Computed values

r2SCAN gives orthorhombic Al4Nb3Ti (#31) a mean interband ε2 from 800 to 2500 nm of 38.
r2SCAN gives tetragonal Ga2ScGe (#123) a states at the Fermi level of 0.36 per eV per atom.
r2SCAN+U predicts that monoclinic TcCrF6 (#12) has an electrons per atom (filled shells, Cr 3d) of 3.9, a band centre from the valence band top (filled shells, Cr 3d) of -4.60 eV, an electrons per atom (filled shells, Tc 4d) of 4.9, a band centre from the valence band top (filled shells, Tc 4d) of -3.48 eV, an electrons per atom (filled shells, F 2p) of 5.6 and a band centre from the valence band top (filled shells, F 2p) of -6.81 eV.
GW (G0W0@HSE06) gives monoclinic In3AsTe3 (#8) a theoretical band gap of 0.73 eV.
r2SCAN predicts that tetragonal ZnRuLa2C (#123) has an electrons per atom (filled shells, La 5d) of 2.3, a band centre from the Fermi level (filled shells, La 5d) of -2.05 eV, an electrons per atom (filled shells, La 4f) of 0.2, a band centre from the Fermi level (filled shells, La 4f) of -1.64 eV, an electrons per atom (filled shells, Ru 4d) of 7.1 and a band centre from the Fermi level (filled shells, Ru 4d) of -2.25 eV.
r2SCAN gives monoclinic TmTb2Na3S6 (#12) a mean electron mass of 0.55 m_e.
r2SCAN+rVV10 gives monoclinic C4H8Br2N4 (#14) a distance to the next valence band of 0.00 eV.
r2SCAN gives monoclinic SnPtBa2 (#11) a mean Bader charge (Ba) of 1.19 e, a mean Bader charge (Pt) of -1.47 e and a mean Bader charge (Sn) of -0.91 e.
r2SCAN+U+rVV10 gives trigonal Mn2SrTl3Cl9 (#164) an electron density of states mass of 1.1 m_e, an effective density of conduction states at 300 K of 3e+19 per cm³, a distance to the next conduction band of its spin of 0.28 eV, a hole mass of 8.1 m_e, a hole density of states mass of 17 m_e and an effective density of valence states at 300 K of 1.7e+21 per cm³.
r2SCAN predicts that orthorhombic Al3CuRu2 (#65) has a states at the Fermi level per eV per atom of its element (Ru 4d) of 0.46, a states at the Fermi level per eV per atom of its element (Cu 3d) of 0.15 and a states at the Fermi level per eV per atom of its element (Al 3p) of 0.20.
r2SCAN predicts that rhombohedral Ga4Cu2NiSr (#166) (remark: metallic, and in good metals electrons carry most of the heat) has a bulk over shear modulus of 2.11, a longitudinal sound speed of 4.40 km/s, a transverse sound speed of 2.37 km/s, a mean sound speed of 2.65 km/s, a Debye temperature of 305 K and a minimum lattice thermal conductivity of 0.76 W/(m K).
r2SCAN predicts that orthorhombic IrZr3C (#63) has a unscreened plasma energy of free electrons of 2.99 eV, a least unscreened plasma energy over polarisations of 1.98 eV, a lowest plasmon of 17.73 eV, a sunlight absorbed by an opaque piece of 44 %, a daylight through a 10 nm film of 25 % and a width of hyperbolic range of 0.00 eV.
r2SCAN gives V4Ni2N (Fd-3m) a mean Bader charge (V) of 0.97 e, a mean Bader charge (Ni) of -1.04 e and a mean Bader charge (N) of -1.78 e.
r2SCAN predicts that SrNi2Ga2 (Fddd) has a unscreened plasma energy of free electrons of 3.38 eV, a least unscreened plasma energy over polarisations of 3.02 eV, a lowest plasmon of 12.94 eV, a plasmonic quality −ε1/ε2 at 633 nm of 0.53, a sunlight absorbed by an opaque piece of 39 % and a daylight through a 10 nm film of 40 %.
HSE06 gives SrVMoO6 (P1) a sizes of the largest moments within atomic spheres (V) of 0.73 μB.
r2SCAN predicts that FrAuSn2 (Cmcm) has a resistivity times mean free path along worst axis of 680 ×10⁻¹⁶ Ω m².
r2SCAN+rVV10 shifted to the HSE06 gap predicts that orthorhombic LiCs2PS4 (#70) has a refractive index at long wavelengths of 1.92, an electronic permittivity of 3.68, a refractive index at 589 nm of 1.97, a birefringence at long wavelengths of 0.029, a birefringence at 589 nm of 0.032 and a Abbe number of 25.
r2SCAN predicts that Ti2NbAuC (P4/mmm) has a reflectance (450 nm) of 52 %, a reflectance (550 nm) of 54 %, a reflectance (633 nm) of 54 % and a reflectance (650 nm) of 53 %.
r2SCAN predicts that monoclinic FeCuSe4 (#10) has a mean Bader charge (Cu) of 0.54 e, a mean Bader charge (Fe) of 0.93 e and a mean Bader charge (Se) of -0.37 e.
r2SCAN gives Zr6CoRh2 (Amm2) a mean Bader basin volume (Zr) of 17.1 Å³, a mean Bader basin volume (Co) of 20.3 Å³ and a mean Bader basin volume (Rh) of 25.8 Å³.
r2SCAN+rVV10 predicts that monoclinic U2CrCs2S6 (#12) has a volume of 29.6 Å³/atom.
r2SCAN gives orthorhombic FeMn3V4 (#47) a bulk modulus of 98 GPa.
r2SCAN+SOC predicts that CaAg2F8 (C2/c) has a valence spin splitting of 0.00 meV, a valence spin splitting coefficient α of 0.00 eV Å, a conduction spin splitting of 0.00 meV and a conduction spin splitting coefficient α of 0.00 eV Å.
r2SCAN+SOC gives Hf3Mn2Ga6 (Pmmn) a magnetic anisotropy constant of 1.00 MJ/m³ and a magnetic anisotropy energy of 0.57 meV per magnetic atom.
r2SCAN+U gives monoclinic ReCoSr2O6 (#14) a sizes of spin moments (with spin-orbit coupling, Co) of 2.58 μB, a sizes of spin moments (with spin-orbit coupling, Re) of 0.37 μB and a net spin moment (with spin-orbit coupling) of 2.06 μB per formula unit.
r2SCAN+U gives Gd2Cu(SO4)2(TeO3)2 (P-1) a net moment of 0.71 μB/atom.
r2SCAN predicts that orthorhombic PdRh2Mo (#59) has a resistivity times mean free path along worst axis of 19.6 ×10⁻¹⁶ Ω m².
r2SCAN predicts that rhombohedral CaSr2TeO6 (#148) has a gap slope with pressure of 72.2 meV/GPa, a theoretical gap slope with log volume of -8.62 eV, a theoretical least direct gap slope with log volume of -9.04 eV and a hydrostatic bulk modulus of 119 GPa.
r2SCAN predicts that cubic ZnAuRhMg (#216) has a reflectance (450 nm) of 40 %, a reflectance (550 nm) of 49 %, a reflectance (633 nm) of 59 % and a reflectance (650 nm) of 60 %.
r2SCAN+SOC gives monoclinic TaK2H7 (#15) a r2SCAN gap with the coupling of 2.96 eV.
r2SCAN+rVV10 predicts that triclinic C9H9N3O5 (#2) has a hole mass (at 11° from b) of 18 m_e.
r2SCAN gives Fe10Al6B (P-31m) an electrons per atom (filled shells, Fe 3d) of 6.8, a band centre from the Fermi level (filled shells, Fe 3d) of -2.82 eV, an electrons per atom (filled shells, Al 3p) of 2.6, a band centre from the Fermi level (filled shells, Al 3p) of -3.80 eV, an electrons per atom (filled shells, B 2p) of 2.8 and a band centre from the Fermi level (filled shells, B 2p) of -4.22 eV.